AlCr4O12 (R3c) | r²SCAN+U | highest magnetic moment on any atom: 2.26 Bohr magnetons | magnetization: 0.00 T | lowest energy among non-FM spin configurations, referenced to FM: -18 meV per magnetic atom
orthorhombic Cu8Ca3O11 (Ama2) | r²SCAN+U+rVV10 | formation enthalpy: -1.44 eV/atom
ThCr2Si2-type Ni2LaAs2(103) slab, spin-unpolarized | r2SCAN | surface energy γ: 0.68 J/m^2
triclinic SbICl2 (P-1) | r²SCAN+rVV10 | magnetization M: 0.00 μ_B/atom